DFT results

crystal	case	method	remark	formation energy (charge 0) [eV]
oxygen interstitial close to the amorphous Al₂O₃/amorphous InGaZnO₄ interface	0.9 Å into the amorphous Al2O3 from interface 2, bonded to 2 O at charge +2, bonded to 3 Al at charge -2, Fermi level at the VBM of amorphous InGaZnO4, against O2 molecules	HISS	one site in one model; not converged with the cell's size; not checked against measurements	0.86